DFT results

Ru on Ta's site in amorphous Ta50N32O18, mean over sites | RPBE on r2SCAN geometries (remark: not checked against measurements; a learned potential made the glass; some hops differ from the host atom's; sites were chosen for an easy hop of the host's atom) | binding energy to a neighbouring Ta vacancy (positive if they attract) -0.47 eV
amorphous Ta<sub>39</sub>Al<sub>14</sub>N<sub>47</sub> with one Ta atom replaced by Cu, averaged over the different sites | PBEsol on r2SCAN geometries (remark: not checked against measurements; a learned potential made the glass; some hops differ from the host atom's; sites were chosen for an easy hop of the host's atom) | binding energy to a neighbouring Ta vacancy (positive if they attract) -0.43 eV | activation energy of the vacancy hop relative to Ta's own (barrier difference less binding) -0.73 eV
Ga on Ta's site in amorphous Ta50N32O18, mean over sites | PBEsol on r2SCAN geometries (remark: not checked against measurements; a learned potential made the glass; only 2 sites gave a value; sites were chosen for an easy hop of the host's atom) | binding energy to a neighbouring Ta vacancy (positive if they attract) -0.03 eV | activation energy of the vacancy hop relative to Ta's own (barrier difference less binding) -0.91 eV
amorphous Ni<sub>50</sub>Ta<sub>50</sub> with one Ta atom replaced by Zn, averaged over the different sites | r2SCAN (remark: not checked against measurements; a learned potential made the glass; only 2 sites gave a value; sites were chosen for an easy hop of the host's atom) | binding energy to a neighbouring Ta vacancy (positive if they attract) -0.11 eV | barrier to hop into a neighbouring Ta vacancy 0.25 eV
Au on Ta's site in amorphous Ta50N32O18, mean over sites | r2SCAN (remark: not checked against measurements; a learned potential made the glass; only 1 site gave a value; sites were chosen for an easy hop of the host's atom) | binding energy to a neighbouring Ta vacancy (positive if they attract) -0.63 eV
amorphous Ru<sub>50</sub>Ta<sub>50</sub> with one Ta atom replaced by Zn, averaged over the different sites | r2SCAN (remark: not checked against measurements; a learned potential made the glass; only 2 sites gave a value; sites were chosen for an easy hop of the host's atom) | binding energy to a neighbouring Ta vacancy (positive if they attract) 0.03 eV | barrier to hop into a neighbouring Ta vacancy 0.24 eV
amorphous TaB<sub>2</sub> with one Ta atom replaced by Hf, averaged over the different sites | r2SCAN (remark: not checked against measurements; a learned potential made the glass; sites were chosen for an easy hop of the host's atom) | binding energy to a neighbouring Ta vacancy (positive if they attract) 0.16 eV | barrier to hop into a neighbouring Ta vacancy 1.85 eV | activation energy of the vacancy hop relative to Ta's own (barrier difference less binding) -0.20 eV